{"compound": "an N vacancy near the interface of Si3N4 on the polar faces of GaN", "system": "1.2 Å into the amorphous Si3N4 from interface 1, the Ga face, (0001), of GaN against Si3N4", "method": "hybrid DFT (HSE06)", "remark": "one site in one model; the glass itself may hold the carrier; this method missed its lab check", "transition level above valence band of GaN (+3/+1) [eV]": 0.86}
{"compound": "nitrogen vacancy near the Al2SiO5/GaN(0001) interface", "system": "0.8 Å into the GaN from interface 2, the N face, (000-1), of GaN against Al2SiO5", "method": "hybrid DFT (HSE06)", "remark": "one site in one model; includes a wider rearrangement of the stack; this method missed its lab check", "transition level above valence band of GaN (+3/+1) [eV]": 0.75}
{"compound": "interstitial hydrogen near the interfaces of SiO2 with the two polar faces of GaN", "system": "1.8 Å into the amorphous SiO2 from interface 1, the Ga face, (0001), of GaN against SiO2, bonded to 1 O at charge +1, bonded to 1 Ga at charge -1", "method": "hybrid DFT (HSE06)", "remark": "one site in one model; this method missed its lab check", "transition level above valence band of GaN (+1/-1) [eV]": 2.54, "transition level below conduction band of GaN (+1/-1) [eV]": 0.67, "transition level above valence band of amorphous SiO2 (+1/-1) [eV]": 3.58, "transition level below conduction band of amorphous SiO2 (+1/-1) [eV]": 3.89}
{"compound": "a Ga vacancy near the interface of Al2O3 on GaN(0001)", "system": "3.4 Å into the GaN from interface 1, the Ga face, (0001), of GaN against Al2O3", "method": "HISS", "remark": "one site in one model; the defect moves or rebonds away from this site; includes a wider rearrangement of the stack; the same calculation in HSE06 missed its lab check", "transition level above valence band of GaN (+4/+3) [eV]": 0.79, "transition level above valence band of GaN (+3/+2) [eV]": 1.52, "transition level above valence band of GaN (+2/-3) [eV]": 2.24}